Simulation summary

At the HISS level, defect complex of C_O and H near the interface of amorphous SiO2 on amorphous InGaZnO4 (in the amorphous InGaZnO4, 2.2 Å away from interface 2) (remark: one site in one model; one charge is only metastable; the glass itself may hold the carrier; the passivant doesn't stay bonded at the defect; includes a wider rearrangement of the stack; an unsure charge correction; the same calculation in HSE06 missed its lab check) shows an ε(+7/+5) − E_VBM, a-InGaZnO4 of 3.93 eV.